DFT results

Ba3ZrTi2O9 in Cmmm, -1.5% [100] uniaxial strain by GGA-PBE → first-shell O bond distance (max.) 2.110 Å, average lateral strain 0.361 %
TiMnO3 in R3c by SCAN (remark: not the ground state) → total magnetic moment per atom 1.00 μB/atom
AuCu3Sn4 in C2/m, shear strain of +1.5% between the [010] and [100] directions by DFT-LDA → DOS near EF (about ±0.2 eV) 0.315 states/eV per atom
ordered Ga0.75Al0.25N in P3m1, +1% biaxial strain parallel to (0001) by GFN1-xTB (tight binding) → atomic volume 13.0 Å³/atom
MnSiN2 (manganese silicon nitride) in Pna21 by GGA-PBE → highest spin moment of any atom 3.633 μB
ordered InSe0.5S0.5, sheet by r²SCAN → calculated VBM–CBM gap 2.21 eV
Li2Ca4AgCd in R-3m by GGA-PBE (remark: without LO-TO splitting) → highest optical phonon frequency at Γ 263 cm⁻¹
wurtzite cadmium telluride in P63mc by GGA-PBEsol → elastic stiffness constant C33 71.64 GPa, elastic stiffness constant C44 11.86 GPa, Poisson's ratio (Hill) 0.351, aggregate compressional wave velocity VP 3.218 km/s, transverse elastic wave velocity in the polycrystal 1.541 km/s, Debye temperature from elastic constants 158.9 K [experiment: CdTe (F-43m): Debye temperature 158 K; CdTe (zincblende, F-43m): Poisson's ratio 0.41, longitudinal speed of sound 3.4 km/s (300 K), transverse speed of sound 1.7 km/s (300 K)]
Ta2O5 in Pmmn by GGA-PBE (remark: doubtful: it includes the strain energy of another functional's geometry) → ΔEf -2.94 eV atom⁻¹ [experiment: Ta2O5 (phase not stated): formation enthalpy -2090 kJ/mol (298 K)]
BiInTe3, sheet by GGA-PBEsol → lowest zone-center optical phonon frequency (negative if imaginary) 20.85 cm⁻¹
B20 cobalt monosilicide by PET-OMat-S (machine-learned potential) → ΔEf -0.61 eV atom⁻¹ [experiment: formation enthalpy -100 kJ/mol (298 K)]
ordered Ge0.5Si0.5C in P3m1, +1.2% biaxial strain parallel to (11-20) by GFN1-xTB (tight binding) (remark: without LO-TO splitting) → highest optical phonon frequency at Γ 685 cm⁻¹
VB2 (vanadium diboride) in P63/mmc by MACE-MPA-0 (machine-learned potential) → elastic stiffness constant C44 197.6 GPa, Poisson's ratio (Hill) 0.241, aggregate compressional wave velocity VP 10.94 km/s, transverse elastic wave velocity in the polycrystal 6.386 km/s, Debye temperature from elastic constants 1038 K [experiment: VB2 (P6/mmm): Debye temperature 810 K (calorimetric, low temperature, acoustic modes only convention, low-temperature heat capacity)]
ordered In0.8Al0.2N in C2/m, -2% biaxial strain parallel to (001) by GGA-PBEsol → atomic volume 11.5 Å³/atom
Li2CuClBr2 in P3m1 by GW (G0W0 from PBE) → calculated direct band gap 3.569 eV
CsCl-type iron monoaluminide, +2% biaxial strain parallel to (110) by GGA-PBEsol → total magnetic moment per atom 0.36 μB/atom
Li2SbNbO6 in R-3, +1% [11-20] uniaxial strain by GGA-PBE (remark: doubtful: it includes the strain energy of another functional's geometry) → energy relative to the unstrained structure -1.619 meV per atom
Li2AuCl3 in P-3m1 by PET-MAD-S 1.6 (machine-learned potential) → ΔEf -1.34 eV atom⁻¹
ordered W0.5Mo0.5N in P3m1 by GGA-PBE → DOS near EF (about ±0.4 eV) 0.400 states/eV per atom
NiSi2 (nickel disilicide) in Fm-3m by GGA-PBEsol → elastic stiffness constant C44 75.65 GPa, Poisson's ratio (Hill) 0.351, aggregate compressional wave velocity VP 6.837 km/s, transverse elastic wave velocity in the polycrystal 3.273 km/s, Debye temperature from elastic constants 465.4 K
SiC2 (silicon dicarbide) in P-3m1 by GGA-PBE → atomic volume 9.3 Å³/atom
Na3Cr3GeO8 in P2/m, +1% [010] uniaxial strain by PET-OMat-S (machine-learned potential) → energy relative to the unstrained structure 0.871 meV per atom, σ (uniaxial, tension positive) 2.458 GPa
AgCuCl2 in R-3m by PET-OMat-S (machine-learned potential) (remark: without LO-TO splitting) → highest optical phonon frequency at Γ 198 cm⁻¹
GdCo5 in P6/mmm by r²SCAN → total magnetic moment per atom 2.50 μB/atom [experiment: saturation moment per atom 0.2 μB (hexagonal, 0 K)]